First-principles data

formula & symmetry & case & experiment & theory & result \\
\hline
orthorhombic Ag$_{3}$Sn & - & -1% biaxial strain parallel to (100) & - & GGA-PBEsol & density of states N(E) averaged over approximately E$_{F}$ ± 0.2 eV 0.272 states/eV per atom; strain energy per atom 1.474 meV atom⁻¹; mean in-plane normal stress in the tension-positive convention -1.311 GPa \\
Ba2PBr & R-3m & - & - & HSE06 & single-crystal elastic constant C33 39.52 GPa; single-crystal elastic constant C44 15.51 GPa; ν$_{H}$ 0.262; longitudinal wave speed c$_{L}$ in a polycrystal 3.392 km s⁻¹; polycrystalline transverse sound velocity 1.927 km s⁻¹; Debye temperature Θ$_{D}$ from the average sound velocity 190.4 K \\
BaMg2LaNi & P4/mmm & - & - & N12-SX & calculated E$_{gap}$ 0.0 eV \\
YAu$_{2}$Zn$_{5}$ & Immm, no. 71 & (001) biaxial strain, ε$_{∥}$ = +1.5%, ε$_{⊥}$ = 0 & - & GGA-PBEsol & density of states N(E) averaged over approximately E$_{F}$ ± 0.2 eV 0.368 states/eV per atom; strain energy per atom 4.201 meV atom⁻¹; mean in-plane normal stress in the tension-positive convention 2.756 GPa \\
TiTa$_{2}$CrN$_{4}$ & R3m, no. 160 & - & - & GGA-PBEsol & ΔH$_{f}$ -1.1 eV atom⁻¹ \\
CO2 & Pbcn & - & - & LDA & calculated E$_{gap}$ 6.3 eV \\
α-WC & - & +0.75% biaxial strain parallel to (11$\bar{2}$0) & unstrained WC (hexagonal, P-6m2): density = 15.72 g/cm³; unstrained WC (δ-WC, hexagonal, P-6m2): a = 2.906, c = 2.839 Å (298 K) & r²SCAN & unit-cell parameter a 2.925 Å; c 2.858 Å; mass per unit volume 15.44 g/cm^3; mean nearest-neighbor separation 2.206 Å; shortest W–X distance (X in the first shell) 2.206 Å; longest W bond length in the first coordination shell 2.214 Å \\
K$_{2}$NaLiPbO$_{4}$ & Cm, no. 8 & - & - & r²SCAN & unit-cell parameter a 13.05 Å; lattice parameter b 3.455 Å; c 6.504 Å; mass per unit volume 4.641 g/cm^3; mean nearest-neighbor separation 2.191 Å; β (conventional cell) 112.3 deg \\